Computed values

Q: What does HSE06 give for a neutral vacant La site in MgLa$_2$Pt$_3$Sn$_4$ [P$\bar{4}$m2, #115] (30-atom supercell, referenced to the pure elements) (remark: doubtful: it includes the strain energy of another functional's geometry)?
A: The formation energy is 4.7 eV.

Task: estimate the r2SCAN result for substitutional Sb on the Sn site (site 3 of 3) in Au$_5$InSn$_6$ [P$\bar{3}$m1, #164] (1 out of 18) (remark: doubtful: it includes the strain energy of another functional's geometry).
Answer: substitution energy 0.2 eV

Q: What does HSE06 give for Nb$_2$TiVS$_6$O$_2$ [C2/m, #12]?
A: The computed E$_g$ is 0.0 eV.

Task: estimate the r2SCAN result for Cs2GeCl4Br2 [I4/mmm].
Answer: CBM effective mass 0.58 mₑ

Task: estimate the HSE03 result for substitutional Cu on the Zn site in Nb$_4$ZnSnC$_2$ [P$\bar{6}$m2, #187] (1 out of 4).
Answer: DOS near E$_F$ (about ±0.4 eV) 0.406 states/eV per atom

Q: What does r2SCAN+D3(BJ)-ATM give for the (010) surface plane of Ti$_2$TaNb$_3$ [P$\bar{1}$, #2] (10.7 Å thick film)?
A: The DOS near E$_F$ (about ±0.2 eV) is 1.335 states/eV per atom.

Task: estimate the PBEsol result for the (110) surface plane of HgGeSb$_2$ [I$\bar{4}$2d, #122] (11.2 Å thick film).
Answer: CBM depth below vacuum 4.4 eV

Q: What does r2SCAN give for the (11$\bar{2}$0) surface plane of Ba$_2$AgSi [R3m, #160] (9.1 Å thick film)?
A: The specific surface energy is 0.5 J/m2.

Task: estimate the PBEsol result for Be$_2$SnPbSb$_4$ [I$\bar{4}$, #82].
Answer: V/N 28 Å³/atom

Q: What does r2SCAN give for a (010)-oriented Cd5SSeTe3 surface [No. 8] (4.4 Å film)?
A: The CBM depth below vacuum is 3.4 eV.

Q: What does rVV10 give for Mo$_6$MnTe$_6$ [C2/m, #12] (remark: not the ground state)?
A: The DOS near E$_F$ (about ±0.4 eV) is 0.266 states/eV per atom, the electron spin polarization in an energy window around E$_F$ is -20.69 % and the maximum atom-resolved spin moment is 4.154 Bohr magnetons.

Task: estimate the HSEsol result for substitutional Sb on the Sn site in Zr$_5$Sn$_3$C [P6$_3$/mcm, #193] (1 out of 12).
Answer: DOS near E$_F$ (about ±0.4 eV) 0.423 states/eV per atom